Relaxed structures from a DFT study of interstitial O near the interface of Al2O3 on 4H-SiC(0001)

They can include metastable forms and reference structures, such as a clean host or a free molecule. Learned potentials proposed many of the starting structures, and made any amorphous part.

A periodic cell (Al50C75H4O82Si75, charge -2), relaxed in r2SCAN:
286
Lattice="11.0974 0 0 -0.4268 11.0892 0 0.2194 0.2714 24.2736" pbc="T T T"
C 8.192 0.804 0.14
C 4.27 4.42 0.142
C 10.333 3.098 0.181
C 7.304 3.741 0.215
C 6.486 6.651 0.227
C 0.448 8.197 0.218
C 5.594 9.645 0.187
C 0.077 0.054 0.277
C 5.17 1.506 0.325
C 2.226 2.302 0.339
C 3.44 7.513 0.274
C 8.676 8.886 0.279
C 1.304 5.238 0.393
C 9.457 5.969 0.437
C 2.615 10.44 0.42
Si 4.734 6.172 0.738
Si 6.491 0.271 0.806
Si 0.467 1.832 0.82
Si 8.614 2.529 0.773
Si 5.594 3.261 0.823
Si 6.882 8.399 0.788
Si 9.008 10.671 0.839
Si 7.723 5.439 0.895
Si 1.718 7.011 0.877
Si 3.947 9.194 0.938
Si 0.885 9.878 0.932
Si 3.494 1.061 1.009
Si 2.641 4.028 0.971
Si 10.713 4.73 1.044
Si 9.921 7.688 0.999
C 6.47 0.293 2.735
C 0.489 1.786 2.748
C 8.603 2.519 2.722
C 5.598 3.261 2.747
C 4.734 6.211 2.701
C 6.901 8.427 2.721
C 2.618 4.007 2.834
C 7.73 5.462 2.79
C 1.755 6.96 2.789
C 3.905 9.182 2.812
C 0.908 9.907 2.815
C 9.023 10.651 2.752
C 3.476 1.054 2.855
C 10.719 4.73 2.882
C 9.885 7.691 2.856
Si 1.754 0.55 3.416
Si 9.869 1.292 3.376
Si 6.893 2.025 3.357
Si 3.913 2.781 3.437
Si 0.91 3.493 3.441
Si 8.997 4.227 3.426
Si 6.015 4.984 3.379
Si 3.047 5.742 3.405
Si 8.158 7.193 3.403
Si 5.188 7.928 3.368
Si 2.193 8.679 3.426
Si 10.295 9.428 3.428
Si 7.314 10.153 3.372
Si 4.346 10.9 3.42
Si 0.064 6.465 3.462
C 1.755 0.549 5.31
C 9.868 1.292 5.288
C 6.881 2.025 5.274
C 3.902 2.773 5.323
C 0.91 3.497 5.327
C 9.006 4.238 5.318
C 6.019 4.987 5.287
C 3.044 5.73 5.307
C 0.057 6.461 5.34
C 8.156 7.2 5.301
C 5.179 7.933 5.281
C 2.188 8.677 5.318
C 10.293 9.428 5.316
C 7.308 10.152 5.28
C 4.327 10.898 5.309
Si 6.46 0.298 5.911
Si 3.467 1.041 5.924
Si 0.476 1.775 5.934
Si 8.579 2.515 5.922
Si 5.612 3.264 5.919
Si 2.618 4.003 5.936
Si 10.719 4.731 5.942
Si 7.726 5.476 5.923
Si 4.75 6.217 5.925
Si 1.765 6.953 5.945
Si 9.863 7.699 5.929
Si 6.878 8.431 5.918
Si 3.901 9.168 5.925
Si 0.906 9.91 5.932
Si 9.009 10.657 5.918
C 6.447 0.295 7.797
C 3.463 1.041 7.808
C 0.477 1.774 7.819
C 8.571 2.517 7.815
C 5.611 3.267 7.809
C 2.614 3.999 7.824
C 10.716 4.73 7.826
C 7.733 5.482 7.809
C 4.747 6.217 7.816
C 1.759 6.944 7.829
C 9.861 7.701 7.806
C 6.872 8.432 7.807
C 3.892 9.17 7.818
C 0.907 9.902 7.816
C 9.005 10.658 7.804
Si 8.14 0.788 8.44
Si 5.176 1.538 8.424
Si 2.19 2.272 8.447
Si 10.28 2.998 8.44
Si 4.325 4.491 8.446
Si 9.437 5.982 8.447
Si 0.471 8.172 8.448
Si 8.576 8.93 8.44
Si 2.611 10.409 8.449
Si 10.72 11.13 8.437
Si 7.309 3.773 8.463
Si 1.327 5.219 8.462
Si 6.457 6.706 8.458
Si 3.465 7.444 8.455
Si 5.599 9.661 8.455
C 8.116 0.783 10.332
C 5.172 1.55 10.291
C 10.264 2.985 10.32
C 4.321 4.485 10.341
C 9.448 5.998 10.319
C 6.459 6.702 10.344
C 3.451 7.439 10.348
C 0.473 8.158 10.335
C 8.567 8.938 10.315
C 2.607 10.418 10.348
C 10.721 11.116 10.319
C 2.193 2.278 10.356
C 7.312 3.794 10.381
C 1.321 5.202 10.366
C 5.588 9.655 10.353
Si 0.469 1.761 10.906
Si 8.546 2.501 10.91
Si 5.608 3.262 10.943
Si 10.681 4.725 10.949
Si 3.882 9.162 10.948
Si 0.902 9.876 10.941
Si 8.988 10.656 10.914
Si 6.401 0.296 10.975
Si 3.485 1.059 10.953
Si 2.617 4.002 10.956
Si 7.778 5.54 11.044
Si 4.756 6.218 10.951
Si 1.743 6.921 10.964
Si 9.847 7.722 10.964
Si 6.868 8.423 11
H 0.493 1.726 12.38
H 4.723 6.192 12.441
O 10.56 4.66 12.53
O 9.044 10.738 12.546
O 6.181 0.354 12.6
O 3.628 1.144 12.619
O 8.424 2.435 12.568
O 5.576 3.184 12.607
O 2.753 4.017 12.633
O 1.808 6.877 12.62
O 9.721 7.901 12.612
O 6.9 8.286 12.597
O 3.801 9.241 12.586
O 0.874 9.671 12.571
O 7.991 5.709 12.672
Al 4.259 10.806 13.47
Al 3.94 2.862 13.6
Al 8.096 7.441 13.582
Al 9.331 4.127 13.679
Al 1.959 8.487 13.684
Al 10.15 9.444 13.69
Al 9.55 1.06 13.761
Al 6.875 2.361 13.773
Al 2.553 5.428 13.94
O 10.304 2.639 14.159
O 10.525 11.153 14.344
O 2.686 10.18 14.485
O 7.946 1.027 14.614
O 5.124 1.932 14.635
O 7.71 3.786 14.583
O 8.672 8.932 14.624
O 3.925 4.393 14.734
O 2.882 7.081 14.697
O 0.398 8.686 14.716
O 2.067 1.807 14.761
Al 1.144 11.172 14.821
O 1.243 4.605 14.952
Al 0.698 2.869 15.054
O 9.745 5.24 15.055
O 5.188 10.385 15.075
O 7.606 6.828 15.252
Al 7.898 5.133 15.759
Al 6.656 11.181 15.8
Al 0.113 5.535 15.993
Al 3.826 9.633 16.019
Al 8.122 8.419 16.25
Al 4.723 1.468 16.281
Al 4.441 4.432 16.429
Al 2.84 7.203 16.459
Al 0.371 8.637 16.536
O 0.59 10.746 16.537
O 0.972 6.914 16.631
O 2.245 8.912 16.589
O 11.03 2.436 16.652
O 6.233 4.381 16.784
O 4.502 8.046 16.843
O 3.388 11.187 16.801
O 6.378 1.4 16.885
O 7.357 10.038 16.931
O 3.999 2.84 17.141
O 9.714 8.506 17.131
O 3.256 5.576 17.243
O 8.885 5.11 17.315
Al 0.291 0.973 17.572
O 0.346 4.76 17.643
O 7.249 7.489 17.733
Al 1.957 10.461 17.728
Al 6.823 2.922 17.791
Al 10.034 3.62 17.754
O 8.54 2.649 18.011
Al 5.577 7.87 18.278
O 1.895 1.055 18.39
Al 1.897 5.22 18.408
Al 8.554 6.473 18.378
O 10.161 0.219 18.569
Al 3.277 2.148 18.627
O 0.614 9.114 18.601
O 2.976 9.612 18.809
Al 7.101 10.326 18.752
Al 9.947 9.029 18.948
O 5.568 9.508 19.013
O 2.338 3.603 19.193
O 4.586 1.154 19.309
O 10.576 2.76 19.268
Al 9.168 1.513 19.382
O 6.131 3.402 19.423
O 9.8 7.195 19.397
O 7.454 0.857 19.512
O 5.3 6.536 19.599
O 1.841 6.558 19.638
O 8.289 9.361 19.624
Al 1.942 8.442 19.717
O 8.018 5.504 19.751
Al 4.106 10.416 19.904
Al 6.35 5.09 19.983
Al 0.944 3.009 20.161
Al 5.856 1.759 20.536
O 3.626 8.543 20.707
Al 9.336 6.229 20.896
O 10.333 9.678 21.046
O 2.602 10.828 20.976
O 1.314 1.595 21.119
O 0.667 4.408 21.147
O 9.62 1.203 21.204
Al 4.417 7.093 21.184
O 5.119 11.012 21.342
Al 8.59 9.179 21.416
Al 11.153 0.341 21.476
O 4.36 2.561 21.511
Al 1.485 6.059 21.451
O 1.409 8.419 21.511
O 3.417 5.616 21.64
O 8.239 7.402 21.641
O 7.186 2.327 21.836
O 6.404 5.19 21.821
O 10.826 6.717 21.82
O 5.774 8.044 21.931
Al 2.98 1.249 21.956
O 9.173 4.656 21.987
Al 2.771 9.412 22.119
O 7.475 10.364 22.079
Al 8.288 0.988 22.384
Al 5.832 9.816 22.445
Al 7.592 3.949 22.509
Al 3.877 4.041 22.535
Al -0.071 8.445 22.523
Al 6.872 6.847 22.564
Al 10.822 4.377 22.693
O 3.516 8.095 23.128
O -0.009 11.218 23.131
O 2.662 2.699 23.152
O 1.271 5.317 23.233
O 9.356 8.988 23.159
O 2.835 10.877 23.238
H 5.327 1.758 23.505
H 9.71 6.309 23.622

A periodic cell (Al50C75H4O82Si75, charge -2), relaxed in r2SCAN:
286
Lattice="11.0974 0 0 -0.4268 11.0892 0 0.2194 0.2714 24.2736" pbc="T T T"
C 8.213 0.804 0.115
C 10.334 3.146 0.153
C 7.302 3.746 0.208
C 4.283 4.458 0.187
C 6.474 6.663 0.234
C 0.443 8.208 0.2
C 5.596 9.659 0.19
C 0.07 0.084 0.255
C 5.183 1.53 0.324
C 3.437 7.541 0.332
C 8.663 8.888 0.291
C 2.616 10.486 0.327
C 2.237 2.354 0.361
C 1.312 5.266 0.401
C 9.444 5.982 0.457
Si 8.631 2.542 0.75
Si 6.51 0.287 0.79
Si 0.459 1.872 0.794
Si 5.603 3.283 0.842
Si 4.735 6.2 0.779
Si 6.878 8.411 0.799
Si 9.016 10.682 0.837
Si 7.713 5.446 0.901
Si 1.713 7.029 0.898
Si 3.946 9.23 0.927
Si 0.879 9.909 0.883
Si 3.5 1.092 0.993
Si 2.645 4.069 0.999
Si 10.716 4.744 1.041
Si 9.913 7.705 1.008
C 6.48 0.311 2.727
C 0.493 1.808 2.735
C 8.61 2.532 2.711
C 4.735 6.234 2.725
C 6.899 8.442 2.728
C 3.481 1.069 2.839
C 5.604 3.278 2.758
C 7.727 5.473 2.796
C 1.755 6.981 2.803
C 3.903 9.218 2.805
C 0.918 9.928 2.781
C 9.027 10.663 2.75
C 2.622 4.031 2.854
C 10.724 4.749 2.882
C 9.89 7.706 2.861
Si 1.756 0.569 3.399
Si 9.876 1.308 3.366
Si 6.903 2.04 3.354
Si 3.916 2.798 3.437
Si 0.912 3.51 3.442
Si 9.002 4.239 3.422
Si 6.017 5.002 3.393
Si 3.049 5.764 3.422
Si 8.159 7.207 3.405
Si 5.186 7.954 3.372
Si 2.196 8.704 3.42
Si 10.304 9.445 3.417
Si 7.32 10.168 3.371
Si 4.355 10.925 3.416
Si 0.067 6.48 3.468
C 1.761 0.562 5.299
C 9.876 1.306 5.282
C 6.89 2.039 5.272
C 3.907 2.785 5.323
C 0.915 3.51 5.329
C 9.012 4.251 5.316
C 6.023 5.002 5.295
C 3.048 5.746 5.318
C 0.063 6.474 5.345
C 8.162 7.213 5.302
C 5.18 7.952 5.284
C 2.194 8.695 5.315
C 10.304 9.442 5.308
C 7.315 10.167 5.279
C 4.334 10.916 5.307
Si 6.468 0.313 5.909
Si 3.473 1.054 5.922
Si 0.483 1.786 5.929
Si 8.587 2.527 5.918
Si 5.619 3.275 5.919
Si 2.623 4.015 5.937
Si 10.725 4.743 5.942
Si 7.733 5.489 5.923
Si 4.755 6.234 5.93
Si 1.77 6.97 5.948
Si 9.87 7.713 5.927
Si 6.884 8.446 5.917
Si 3.906 9.187 5.925
Si 0.913 9.926 5.929
Si 9.018 10.67 5.911
C 6.456 0.307 7.794
C 3.47 1.051 7.807
C 0.487 1.782 7.817
C 8.58 2.526 7.811
C 5.618 3.277 7.809
C 2.622 4.009 7.825
C 10.725 4.74 7.826
C 7.741 5.492 7.808
C 4.755 6.23 7.819
C 1.767 6.957 7.832
C 9.87 7.712 7.804
C 6.88 8.443 7.804
C 3.899 9.183 7.819
C 0.915 9.913 7.814
C 9.015 10.667 7.799
Si 8.15 0.797 8.433
Si 5.184 1.547 8.421
Si 2.198 2.282 8.447
Si 10.29 3.007 8.436
Si 4.334 4.502 8.446
Si 9.446 5.991 8.445
Si 0.479 8.184 8.449
Si 8.584 8.939 8.436
Si 10.729 11.139 8.436
Si 7.319 3.782 8.459
Si 1.336 5.23 8.464
Si 6.465 6.716 8.456
Si 3.473 7.457 8.457
Si 5.609 9.673 8.453
Si 2.617 10.419 8.45
C 8.129 0.788 10.324
C 5.181 1.556 10.289
C 10.276 2.989 10.316
C 4.331 4.493 10.342
C 9.458 6.003 10.316
C 6.468 6.709 10.34
C 0.482 8.166 10.337
C 8.578 8.942 10.311
C 10.732 11.121 10.322
C 2.203 2.284 10.357
C 7.324 3.798 10.378
C 1.331 5.21 10.369
C 3.461 7.449 10.351
C 5.603 9.667 10.351
C 2.615 10.425 10.35
Si 0.479 1.766 10.906
Si 8.56 2.503 10.903
Si 5.619 3.268 10.938
Si 10.69 4.728 10.947
Si 3.898 9.173 10.946
Si 8.998 10.657 10.909
Si 6.417 0.308 10.97
Si 3.495 1.064 10.953
Si 2.627 4.008 10.958
Si 7.785 5.545 11.036
Si 4.767 6.226 10.952
Si 1.753 6.93 10.967
Si 9.857 7.725 10.96
Si 6.879 8.429 10.998
Si 0.912 9.881 10.95
H 0.504 1.729 12.38
H 4.738 6.199 12.442
O 10.563 4.648 12.528
O 9.045 10.723 12.541
O 6.209 0.388 12.602
O 3.642 1.144 12.622
O 8.441 2.42 12.561
O 5.591 3.183 12.603
O 2.771 4.014 12.637
O 1.813 6.882 12.622
O 9.732 7.891 12.608
O 6.913 8.289 12.594
O 3.843 9.26 12.579
O 0.886 9.67 12.584
O 7.986 5.709 12.662
Al 4.281 10.81 13.467
Al 3.979 2.862 13.586
Al 8.097 7.413 13.57
Al 6.888 2.314 13.75
Al 9.351 4.086 13.677
Al 1.949 8.454 13.702
Al 10.147 9.414 13.697
Al 9.557 1.033 13.759
Al 2.559 5.396 13.965
O 10.32 2.606 14.153
O 10.508 11.116 14.355
O 2.696 10.134 14.495
O 7.959 0.998 14.616
O 5.138 1.906 14.63
O 7.718 3.747 14.566
O 8.679 8.89 14.626
O 3.935 4.359 14.746
O 2.881 7.056 14.712
O 0.406 8.675 14.734
O 2.05 1.74 14.786
Al 1.13 11.109 14.812
O 1.249 4.562 14.963
O 9.754 5.213 15.045
Al 0.704 2.825 15.069
O 5.2 10.366 15.064
O 7.607 6.784 15.237
Al 7.916 5.088 15.734
Al 6.673 11.143 15.796
Al 0.113 5.49 16.008
Al 3.829 9.598 15.991
Al 8.134 8.352 16.241
Al 4.743 1.438 16.275
Al 4.44 4.387 16.447
Al 2.834 7.17 16.483
O 0.583 10.683 16.531
O 0.979 6.877 16.62
Al 0.37 8.596 16.572
O 2.261 8.887 16.64
O 11.012 2.404 16.655
O 6.233 4.335 16.796
O 4.51 8.026 16.827
O 3.424 11.149 16.806
O 6.395 1.359 16.898
O 7.363 9.972 16.908
O 9.707 8.38 17.147
O 4.008 2.786 17.155
O 3.265 5.541 17.242
O 8.883 5.022 17.294
Al 0.254 0.914 17.54
O 0.347 4.726 17.657
O 7.248 7.415 17.705
Al 1.972 10.459 17.698
Al 6.843 2.89 17.805
Al 10.055 3.561 17.795
O 8.546 2.621 18.099
Al 5.597 7.807 18.227
O 1.863 1.023 18.354
Al 1.9 5.212 18.431
Al 8.509 6.356 18.354
O 9.642 11.285 18.461
Al 3.24 2.109 18.63
O 0.567 9.044 18.601
Al 7.191 10.28 18.72
O 2.926 9.709 18.895
Al 9.942 8.789 19
O 5.624 9.445 18.983
O 2.354 3.58 19.191
O 10.615 2.709 19.315
O 4.485 1.089 19.426
Al 9.214 1.439 19.424
O 6.077 3.329 19.423
O 9.774 7 19.399
O 7.443 0.78 19.534
O 5.248 6.533 19.57
O 1.892 6.551 19.624
O 8.302 9.259 19.611
O 7.896 5.43 19.715
Al 4.26 10.304 19.822
Al 1.821 8.652 19.886
Al 6.241 5.028 19.989
Al 0.985 2.985 20.208
Al 5.878 1.72 20.548
O 3.571 8.688 20.808
Al 9.205 6.091 20.883
O 9.791 0.924 21.134
O 1.542 1.59 21.113
Al 4.362 7.153 21.101
O 10.312 9.307 21.061
O 1.551 10.223 21.052
O 0.732 4.4 21.162
Al 1.561 6.057 21.434
Al 8.54 9.081 21.427
O 4.957 10.961 21.359
Al -0.023 11.13 21.405
O 4.452 2.601 21.588
O 3.485 5.651 21.643
O 8.15 7.304 21.625
O 1.448 7.895 21.681
O 7.263 2.211 21.807
O 6.327 5.091 21.831
O 9.107 4.521 21.911
O 10.647 6.467 21.92
O 5.722 8.006 21.911
O 7.409 10.302 22.035
Al 3.057 1.45 22.069
Al 2.538 9.287 22.247
Al 8.44 0.881 22.337
Al 7.568 3.85 22.499
Al 10.938 8.207 22.517
Al 5.758 9.778 22.46
Al 3.978 4.144 22.576
Al 10.792 4.569 22.644
Al 6.786 6.783 22.569
O 2.835 10.953 23.091
O -0.12 11.271 23.118
O 2.708 2.823 23.189
O 1.325 5.351 23.243
O 3.556 8.192 23.21
O 9.292 8.9 23.177
H 5.365 1.795 23.504
H 9.643 6.314 23.644

A periodic cell (Al50C75H4O82Si75, charge -2), relaxed in r2SCAN:
286
Lattice="11.0974 0 0 -0.4268 11.0892 0 0.2194 0.2714 24.2736" pbc="T T T"
C 8.153 0.78 0.12
C 0.029 0.055 0.165
C 10.306 3.063 0.184
C 7.297 3.74 0.21
C 4.27 4.426 0.179
C 6.465 6.643 0.235
C 0.406 8.182 0.198
C 5.562 9.612 0.194
C 5.158 1.501 0.317
C 3.409 7.504 0.266
C 8.62 8.882 0.326
C 2.568 10.459 0.263
C 2.206 2.32 0.365
C 1.281 5.203 0.355
C 9.437 5.962 0.423
Si 6.469 0.248 0.799
Si 0.438 1.804 0.807
Si 8.588 2.503 0.767
Si 5.594 3.257 0.833
Si 4.721 6.177 0.757
Si 1.679 6.994 0.836
Si 6.855 8.384 0.826
Si 0.843 9.882 0.829
Si 8.983 10.664 0.828
Si 7.711 5.435 0.901
Si 3.897 9.195 0.893
Si 3.472 1.052 0.972
Si 2.624 4.035 0.993
Si 10.685 4.716 1.017
Si 9.884 7.682 0.992
C 6.45 0.282 2.727
C 0.471 1.773 2.733
C 8.584 2.506 2.714
C 5.586 3.253 2.747
C 4.715 6.211 2.706
C 6.872 8.42 2.74
C 0.888 9.91 2.744
C 9.006 10.652 2.744
C 3.456 1.038 2.82
C 2.603 4.004 2.842
C 7.714 5.456 2.791
C 1.731 6.946 2.758
C 9.866 7.683 2.85
C 3.867 9.189 2.775
C 10.702 4.719 2.86
Si 1.735 0.537 3.393
Si 9.854 1.284 3.372
Si 6.877 2.013 3.356
Si 3.897 2.77 3.425
Si 0.891 3.484 3.431
Si 8.981 4.217 3.418
Si 5.998 4.981 3.382
Si 3.027 5.741 3.405
Si 0.044 6.455 3.448
Si 8.141 7.189 3.407
Si 5.157 7.932 3.365
Si 2.161 8.676 3.389
Si 10.281 9.425 3.402
Si 7.299 10.148 3.372
Si 4.325 10.893 3.408
C 1.743 0.54 5.291
C 9.857 1.288 5.281
C 6.867 2.017 5.27
C 3.887 2.761 5.312
C 0.896 3.489 5.316
C 8.993 4.231 5.309
C 6.002 4.984 5.285
C 3.027 5.727 5.302
C 0.044 6.453 5.328
C 8.141 7.197 5.299
C 5.155 7.935 5.276
C 2.168 8.673 5.292
C 10.284 9.426 5.297
C 7.296 10.151 5.277
C 4.311 10.892 5.3
Si 6.445 0.293 5.912
Si 3.452 1.033 5.922
Si 0.466 1.767 5.927
Si 8.567 2.507 5.917
Si 5.597 3.256 5.915
Si 2.604 3.996 5.928
Si 10.707 4.724 5.934
Si 7.713 5.472 5.917
Si 4.732 6.216 5.923
Si 1.749 6.95 5.938
Si 9.853 7.696 5.92
Si 6.862 8.43 5.915
Si 3.878 9.166 5.922
Si 0.893 9.905 5.924
Si 8.999 10.653 5.913
C 6.434 0.29 7.8
C 3.452 1.037 7.809
C 0.472 1.766 7.812
C 8.562 2.509 7.806
C 5.599 3.261 7.803
C 2.605 3.994 7.816
C 10.71 4.725 7.816
C 7.724 5.479 7.796
C 4.734 6.217 7.813
C 1.75 6.943 7.822
C 9.855 7.7 7.796
C 6.86 8.432 7.802
C 3.874 9.169 7.82
C 0.899 9.898 7.812
C 8.997 10.655 7.801
Si 8.129 0.783 8.445
Si 5.164 1.533 8.43
Si 10.274 2.99 8.43
Si 7.303 3.769 8.447
Si 4.315 4.49 8.442
Si 9.431 5.978 8.434
Si 6.447 6.704 8.449
Si 0.465 8.17 8.448
Si 8.568 8.928 8.438
Si 10.714 11.125 8.439
Si 2.181 2.27 8.451
Si 1.322 5.218 8.458
Si 3.452 7.445 8.464
Si 5.583 9.656 8.461
Si 2.597 10.408 8.464
C 8.105 0.78 10.343
C 5.164 1.549 10.302
C 10.261 2.976 10.304
C 4.316 4.486 10.337
C 9.449 5.993 10.3
C 6.454 6.702 10.326
C 0.474 8.155 10.334
C 8.565 8.936 10.313
C 10.72 11.11 10.322
C 2.187 2.281 10.363
C 7.313 3.794 10.353
C 1.322 5.203 10.361
C 3.442 7.441 10.365
C 5.572 9.649 10.362
C 2.596 10.423 10.374
Si 0.463 1.757 10.912
Si 8.545 2.506 10.904
Si 5.618 3.268 10.92
Si 10.682 4.716 10.927
Si 8.988 10.656 10.923
Si 6.386 0.285 10.993
Si 3.477 1.072 10.982
Si 2.613 4.005 10.967
Si 7.774 5.539 11.018
Si 4.758 6.218 10.952
Si 1.736 6.917 10.989
Si 9.851 7.713 10.954
Si 6.865 8.419 10.993
Si 3.866 9.164 10.979
Si 0.89 9.866 10.969
H 0.489 1.719 12.385
H 4.747 6.192 12.439
O 10.589 4.63 12.504
O 9.075 10.748 12.549
O 6.138 0.314 12.612
O 8.434 2.483 12.559
O 5.623 3.219 12.586
O 2.767 4.027 12.646
O 7.974 5.713 12.633
O 1.798 6.871 12.648
O 9.754 7.873 12.598
O 6.906 8.287 12.587
O 3.744 9.264 12.629
O 0.856 9.63 12.602
O 3.624 1.186 12.659
Al 8.114 7.41 13.542
Al 4.198 10.839 13.504
Al 4.048 2.958 13.575
Al 9.394 4.074 13.668
Al 1.984 8.487 13.734
Al 10.203 9.394 13.722
Al 9.594 1.015 13.799
Al 6.925 2.402 13.786
Al 2.49 5.409 14.005
O 10.348 2.594 14.16
O 10.49 11.078 14.434
O 7.96 1.026 14.579
O 5.189 2.038 14.649
O 7.776 3.782 14.603
O 8.713 8.873 14.583
O 2.68 10.164 14.622
O 3.934 4.428 14.737
O 2.878 7.088 14.733
O 0.473 8.741 14.839
O 9.771 5.293 14.939
O 2 1.665 14.996
O 1.22 4.532 15.039
Al 1.045 11.058 15.07
Al 0.667 2.771 15.204
O 7.563 6.807 15.187
O 5.091 10.597 15.184
Al 7.996 5.172 15.725
Al 6.722 11.186 15.789
Al 0.039 5.487 16.072
Al 3.783 9.684 16.136
Al 4.804 1.373 16.241
Al 8.127 8.329 16.178
Al 4.517 4.454 16.41
Al 2.879 7.202 16.498
O 10.85 2.362 16.714
O 6.313 4.454 16.748
O 1.044 6.82 16.657
Al 0.375 8.521 16.703
O 2.3 8.915 16.841
O 7.328 9.901 16.784
O 0.444 10.673 16.783
O 6.474 1.41 16.911
O 4.55 8.093 16.852
O 4.192 2.828 17.125
O 9.695 8.093 17.065
O 3.429 11.197 17.058
O 9.135 5.213 17.221
O 3.342 5.577 17.263
Al 6.798 3.013 17.744
O 0.422 4.657 17.718
O 7.322 7.443 17.694
Al 10.056 3.604 17.819
Al 11.069 0.914 17.897
Al 1.814 10.572 17.973
O 9.244 0.502 18.116
Al 8.864 6.699 18.247
Al 5.717 7.911 18.206
O 1.872 1.296 18.335
O 8.443 2.987 18.324
Al 1.962 5.19 18.403
Al 3.349 2.188 18.542
O 0.664 8.811 18.587
Al 7.388 10.497 18.584
O 5.693 9.616 18.869
O 10.657 2.502 19.22
O 2.498 3.632 19.219
O 6.087 3.551 19.381
Al 10.156 9.157 19.365
O 2.721 10.038 19.364
O 10.809 10.933 19.421
O 4.588 1.242 19.487
Al 8.957 1.64 19.468
O 5.44 6.529 19.495
O 9.916 7.315 19.52
O 8.237 5.583 19.64
O 8.336 9.426 19.643
Al 4.378 10.525 19.635
O 7.228 0.953 19.663
O 1.786 6.424 19.7
Al 1.903 8.355 19.79
Al 6.581 5.197 19.873
Al 1.111 2.783 20.011
Al 5.929 2.088 20.453
O 3.511 8.165 20.541
Al 9.444 6.266 20.891
Al 4.491 6.884 21.013
O 1.61 1.423 21.066
O 0.708 4.138 21.123
O 9.572 1.149 21.173
O 10.212 9.459 21.207
Al 10.759 11.301 21.218
Al 1.523 5.776 21.408
O 4.524 10.362 21.43
O 1.422 8.939 21.484
Al 8.47 9.136 21.464
O 4.476 2.58 21.634
O 3.466 5.496 21.613
O 6.496 5.176 21.743
O 8.265 7.344 21.683
O 7.212 2.372 21.836
O 11.03 6.741 21.785
O 5.743 7.89 21.884
O 9.256 4.652 21.98
Al 3.05 9.337 21.983
O 7.263 10.351 22.003
Al 3.047 1.452 22.095
Al 8.264 0.942 22.364
Al 7.663 3.971 22.508
Al -0.015 8.475 22.51
Al 5.738 9.609 22.491
Al 3.957 4.074 22.605
Al 6.888 6.78 22.576
Al 10.863 4.164 22.662
O 2.745 10.956 23.02
O -0.152 11.311 23.005
O 3.536 8.086 23.122
O 2.656 2.804 23.184
O 1.277 5.173 23.203
O 9.245 8.998 23.217
H 5.359 1.768 23.497
H 9.708 6.281 23.609
